First-principles data

The 12 O atoms (those within 4 Å of the defect) at an O vacancy (charge 0; the missing O was bonded to 2 In and 2 Zn; nearest metals In at 1.9 Å, In at 1.9 Å, Zn at 2.2 Å, Zn at 2.3 Å and Ga at 3.4 Å) in amorphous InGaZnO4 (cooled at 3 K/ps) was studied in r2SCAN meta-GGA (remark: not checked against measurements; a learned potential made the glass), where its mean initial-state O 1s binding-energy shift (relative to the same atoms without the defect) equals 0.11 eV.
Within r2SCAN meta-GGA, the 13 O atoms (those within 4 Å of the defect) at an O vacancy (charge 0; the missing O was bonded to 4 Zn; nearest metals Zn at 1.5 Å, Zn at 1.6 Å, Zn at 1.9 Å, Zn at 2.2 Å and Zn at 3.1 Å) in a-GaZnO (Ga:Zn = 1:2) (remark: not checked against measurements; a learned potential made the glass) is found to have a mean initial-state O 1s binding-energy shift (relative to the same atoms without the defect) of 0.05 eV.
The 11 O atoms (those within 4 Å of the defect) at an O vacancy (charge 0; the missing O was bonded to 2 In and 1 Zn; nearest metals In at 1.7 Å, In at 1.9 Å, Zn at 2.0 Å, Zn at 2.9 Å and Ga at 3.6 Å) in amorphous indium gallium zinc oxide with an atomic ratio of In:Ga:Zn = 2:1:2 was studied in r2SCAN meta-GGA (remark: not checked against measurements; a learned potential made the glass), where its mean initial-state O 1s binding-energy shift (relative to the same atoms without the defect) equals 0.07 eV.
Within r2SCAN meta-GGA, the 13 O atoms (those within 4 Å of the defect) at an O vacancy (charge 0; the missing O was bonded to 2 In and 2 Ga; nearest metals Ga at 1.3 Å, In at 1.9 Å, In at 2.2 Å, Ga at 2.6 Å and Ga at 3.6 Å) in a-InGaO (In:Ga = 1:1) (remark: not checked against measurements; a learned potential made the glass) is found to have a mean initial-state O 1s binding-energy shift (relative to the same atoms without the defect) of -0.01 eV.
Within r2SCAN meta-GGA, the 10 O atoms (those within 4 Å of the defect) at an O vacancy holding one H (charge -1; as H on metal; the missing O was bonded to 1 In and 2 Ga; nearest metals Ga at 1.9 Å, Ga at 2.0 Å, In at 2.3 Å, In at 3.0 Å and Zn at 3.5 Å) in amorphous indium gallium zinc oxide with an atomic ratio of In:Ga:Zn = 2:1:1 (remark: not checked against measurements; a learned potential made the glass; it may ionize in a larger cell; metals trap two of the electrons, and in HSE06 such forms are almost never as stable as charge +1; without the cell's charged background, about 0.2 eV higher per unit of positive charge) is found to have a mean initial-state O 1s binding-energy shift (relative to the same atoms without the defect) of 0.05 eV.
The 12 O atoms (those within 4 Å of the defect) at interstitial H (charge -1; as H on metal; nearest metals Ga at 1.6 Å, Ga at 2.0 Å, Ga at 3.1 Å, Ga at 3.6 Å and Ga at 3.6 Å) in amorphous-phase Ga2O3 was studied in r2SCAN meta-GGA (remark: not checked against measurements; a learned potential made the glass; usually not the lowest form at this charge; without the cell's charged background, about 0.2 eV higher per unit of positive charge), where its mean initial-state O 1s binding-energy shift (relative to the same atoms without the defect) equals -0.24 eV.
Within r2SCAN meta-GGA, the 12 O atoms (those within 4 Å of the defect) at an O vacancy (charge +2; the missing O was bonded to 1 In and 2 Zn; nearest metals Zn at 2.0 Å, In at 2.1 Å, Zn at 2.4 Å, Zn at 3.4 Å and Zn at 3.4 Å) in a-InZnO (In:Zn = 1:1) (remark: not checked against measurements; a learned potential made the glass; includes a lasting rearrangement of the glass; without the cell's charged background, about 0.2 eV higher per unit of positive charge) is found to have a mean initial-state O 1s binding-energy shift (relative to the same atoms without the defect) of 0.22 eV.
Within r2SCAN meta-GGA, the 13 O atoms (those within 4 Å of the defect) at an O vacancy holding one H (charge +1; as H on metal; the missing O was bonded to 3 In; nearest metals In at 2.0 Å, In at 2.3 Å, In at 2.3 Å, Zn at 3.0 Å and In at 3.4 Å) in a-InZnO (In:Zn = 5:1) (remark: not checked against measurements; a learned potential made the glass; without the cell's charged background, about 0.2 eV higher per unit of positive charge) is found to have a mean initial-state O 1s binding-energy shift (relative to the same atoms without the defect) of 0.18 eV.